DFT results

1. Ti2PdNi2 (P4/mbm), (100) surface, 13.5 Å film: r2SCAN+rVV10 (remark: doubtful: it includes the strain energy of another functional's geometry) surface energy 2.64 J/m2
2. YSc₂Zn intermetallic (P4mm, No. 99), neutral Sc monovacancy (4-fold site), 32-atom supercell, elemental reference states: r2SCAN formation energy 1.97 eV
3. Nb₅Mo₄ intermetallic (I4/mmm, No. 139), (110) surface plane, film 20.4 angstroms in thickness: BEEF-vdW (remark: doubtful: it includes the strain energy of another functional's geometry) surface energy 2.56 J/m2
4. Al1 Ga4 N1 P4 (Cm, No. 8): r2SCAN electron effective mass 0.15 m_e